r2SCAN+rVV10 run on Gd10C4Cl17 in P-1 finished: incompressibility = 29 GPa
DFT-r2SCAN run on Cu1 Rh1 Se4 Sn1 in Imma finished: incompressibility = 79 GPa
r2SCAN+rVV10 run on RbPt2Te3 in R-3m finished: incompressibility = 29 GPa
DFT-r2SCAN run on Th2Pd2In in P4/mbm finished: incompressibility = 107 GPa
DFT-r2SCAN run on Mn1 Ni1 Zn1 in Imm2 finished: incompressibility = 134 GPa
DFT-r2SCAN run on Al2 Ge1 Ni5 in I4/mmm finished: incompressibility = 190 GPa
r2SCAN+U run on Co2 F8 Mg1 Sr1 in P2/m finished: incompressibility = 66 GPa
DFT-r2SCAN run on Al1 Nb1 V1 in Imma finished: incompressibility = 153 GPa
DFT-r2SCAN run on Cu1 Mg2 Sc1 in Cmcm finished: incompressibility = 60 GPa
DFT-r2SCAN run on NbVW6 in Cmmm finished: incompressibility = 286 GPa
DFT-r2SCAN run on Ca2PdIn3 in P63/mmc finished: incompressibility = 60 GPa
DFT-r2SCAN run on Ni6Zn5Al in P2/m finished: incompressibility = 171 GPa
DFT-r2SCAN run on Ta4Ga2CN in P-3m1 finished: incompressibility = 223 GPa
DFT-r2SCAN run on Sc5HfAl4 in P4/mmm finished: incompressibility = 82 GPa
DFT-r2SCAN run on Ba1 Sn1 in Cmcm finished: incompressibility = 30 GPa
r2SCAN+U run on Cr1 O7 Sb1 Sr3 in I4mm finished: incompressibility = 132 GPa
r2SCAN+U run on ilmenite-type manganese metastannate finished: incompressibility = 159 GPa [measured: MnSnO3 (perovskite, Pnma): bulk modulus = 196 GPa (high-pressure phase, extrapolated to zero pressure, diamond-anvil powder XRD)]
r2SCAN+U run on titanium sesquioxide (Ti₂O₃) in Immm finished: incompressibility = 186 GPa [measured: Ti2O3 (R-3c): bulk modulus = 207.6 GPa (adiabatic)]
DFT-r2SCAN run on Pt4 Rh1 V1 in Cmc2₁ finished: incompressibility = 249 GPa
DFT-r2SCAN run on Au3 La4 Pt2 in P-3m1 finished: incompressibility = 72 GPa
DFT-r2SCAN run on BaSrAg2O4 in I4/mmm finished: incompressibility = 100 GPa
DFT-r2SCAN run on Cr1 Mg1 S4 Sc1 in Imma finished: incompressibility = 80 GPa
DFT-r2SCAN run on Ga1 In3 Mg1 in P-1 finished: incompressibility = 44 GPa
DFT-r2SCAN run on Nb1 Ni1 Pt1 Ru1 in Pmmm finished: incompressibility = 261 GPa
DFT-r2SCAN run on Cu2VO3(AsO4) in Cm finished: incompressibility = 58 GPa
r2SCAN+U run on Al1 Fe1 O5 P1 in P2₁/c finished: incompressibility = 91 GPa
r2SCAN+rVV10 run on Al1 Ga1 S3 in Cmc2₁ finished: incompressibility = 46 GPa
DFT-r2SCAN run on Ir1 La1 Mn1 Si2 in I-4m2 finished: incompressibility = 129 GPa
DFT-r2SCAN run on Nb4 Sn3 in I4/mmm finished: incompressibility = 146 GPa
DFT-r2SCAN run on Mo2 V13 in P-1 finished: incompressibility = 166 GPa
DFT-r2SCAN run on Fe5 W1 in P4/mmm finished: incompressibility = 194 GPa
DFT-r2SCAN run on B2 S4 Sr1 in Cc finished: incompressibility = 38 GPa